Relaxed structures from a DFT study of Rh(CO) adsorbed on Al/Rh-terminated RhAl(110) precovered with 11.9 Al per nm²

They can include metastable forms and reference structures, such as a clean host or a free molecule. Learned potentials proposed many of the starting structures, and made any amorphous part.

A slab (Al44CORh33), relaxed in rev-vdW-DF2 with the first 32 atoms held:
79
Lattice="10.3569 0 0 -3.4523 9.7646 0 0 0 25" pbc="T T F"
Rh 0.863 1.221 6
Al 3.452 1.221 6
Rh 6.042 1.221 6
Al 8.631 1.221 6
Al 0 3.662 6
Rh 2.589 3.662 6
Al 5.178 3.662 6
Rh 7.768 3.662 6
Rh -0.863 6.103 6
Al 1.726 6.103 6
Rh 4.315 6.103 6
Al 6.905 6.103 6
Al -1.726 8.544 6
Rh 0.863 8.544 6
Al 3.452 8.544 6
Rh 6.042 8.544 6
Al 0 0 8.114
Rh 2.589 0 8.114
Al 5.178 0 8.114
Rh 7.768 0 8.114
Rh -0.863 2.441 8.114
Al 1.726 2.441 8.114
Rh 4.315 2.441 8.114
Al 6.905 2.441 8.114
Al -1.726 4.882 8.114
Rh 0.863 4.882 8.114
Al 3.452 4.882 8.114
Rh 6.042 4.882 8.114
Rh -2.589 7.324 8.114
Al 0 7.324 8.114
Rh 2.589 7.324 8.114
Al 5.179 7.324 8.114
Rh 0.863 1.221 10.219
Al 3.456 1.228 10.225
Rh 6.041 1.221 10.208
Al 8.627 1.213 10.225
Al 0.006 3.668 10.225
Rh 2.591 3.665 10.201
Al 5.185 3.664 10.227
Rh 7.781 3.653 10.243
Rh -0.863 6.103 10.208
Al 1.726 6.11 10.227
Rh 4.315 6.103 10.225
Al 6.905 6.096 10.227
Al -1.732 8.538 10.225
Al 3.446 8.542 10.227
Rh 6.039 8.541 10.2
Rh 0.85 8.553 10.243
Rh 4.315 2.448 12.318
Al 1.739 2.46 12.346
Rh 0.87 4.884 12.317
Rh 7.761 7.321 12.317
Al 6.891 9.745 12.346
Rh 4.315 9.758 12.316
Rh 2.571 0.012 12.37
Al 5.186 0.004 12.399
Rh -0.846 2.429 12.37
Al 6.896 2.437 12.4
Al -1.725 4.891 12.399
Al 3.453 4.883 12.376
Rh 6.036 4.886 12.373
Al -0.001 7.315 12.4
Rh 2.594 7.32 12.373
Al 5.178 7.323 12.376
Al 3.503 1.155 14.423
Al 8.579 1.285 14.422
Al -0.079 3.688 14.422
Al -1.649 8.517 14.422
Al 5.228 3.704 14.491
Al 6.884 6.042 14.49
Al 1.749 6.164 14.491
Al 3.402 8.505 14.49
Rh 0.862 1.221 14.757
Al 2.585 3.657 14.938
Al 6.045 8.549 14.941
Al 6.041 1.223 15.108
Al -0.862 6.103 15.108
C 0.861 1.224 16.629
O 0.861 1.226 17.785

A slab (Al44CORh33), relaxed in rev-vdW-DF2 with the first 32 atoms held:
79
Lattice="10.3569 0 0 -3.4523 9.7646 0 0 0 25" pbc="T T F"
Rh 0.863 1.221 6
Al 3.452 1.221 6
Rh 6.042 1.221 6
Al 8.631 1.221 6
Al 0 3.662 6
Rh 2.589 3.662 6
Al 5.178 3.662 6
Rh 7.768 3.662 6
Rh -0.863 6.103 6
Al 1.726 6.103 6
Rh 4.315 6.103 6
Al 6.905 6.103 6
Al -1.726 8.544 6
Rh 0.863 8.544 6
Al 3.452 8.544 6
Rh 6.042 8.544 6
Al 0 0 8.114
Rh 2.589 0 8.114
Al 5.178 0 8.114
Rh 7.768 0 8.114
Rh -0.863 2.441 8.114
Al 1.726 2.441 8.114
Rh 4.315 2.441 8.114
Al 6.905 2.441 8.114
Al -1.726 4.882 8.114
Rh 0.863 4.882 8.114
Al 3.452 4.882 8.114
Rh 6.042 4.882 8.114
Rh -2.589 7.324 8.114
Al 0 7.324 8.114
Rh 2.589 7.324 8.114
Al 5.179 7.324 8.114
Rh 0.878 1.204 10.222
Al 3.454 1.226 10.222
Rh 6.052 1.23 10.193
Al 8.636 1.214 10.221
Al 0 3.664 10.24
Rh 2.575 3.669 10.212
Al 5.182 3.673 10.219
Rh 7.776 3.666 10.225
Rh -0.863 6.096 10.227
Al 1.71 6.092 10.246
Rh 4.3 6.109 10.229
Al 6.904 6.093 10.231
Al -1.731 8.53 10.236
Rh 0.857 8.54 10.216
Al 3.453 8.546 10.22
Rh 6.04 8.535 10.207
Al 5.203 0.061 12.258
Rh 9.495 2.411 12.329
Rh 4.312 2.477 12.3
Rh 7.743 7.312 12.335
Rh 4.328 9.752 12.326
Rh 2.569 0.003 12.38
Al 1.727 2.44 12.363
Al 6.921 2.461 12.38
Rh 0.874 4.87 12.402
Al 3.46 4.901 12.391
Rh 6.039 4.88 12.353
Al -0.018 7.319 12.378
Rh 2.601 7.322 12.352
Al 5.179 7.316 12.385
Al 6.904 9.762 12.384
Al -1.707 4.884 12.458
Al 3.349 1.285 14.407
Al -1.793 8.5 14.431
Rh 1.09 8.748 14.44
Al 8.629 1.269 14.473
Al 0.067 3.328 14.489
Al 5.245 3.682 14.479
Al 6.738 6.062 14.499
Al 1.621 6.159 14.502
Al 3.541 8.407 14.468
Al 6.014 1.156 14.887
Al 2.633 3.753 15.076
Al 6.046 8.591 15.144
C -0.243 7.648 15.336
Al -1.353 5.232 15.435
O 0.055 6.444 15.855
